Computed values

With PBE, we obtain for TiTaGe2Si2 (C2) an electronic density of states near the Fermi level (within about 0.2 eV) of 0.283 states/eV per atom.
Calculations on h-ScN (P63/mmc) with LDA yield a VRH shear modulus G of 73.38 GPa, a VRH Young's modulus of 194.2 GPa and a νH of 0.323.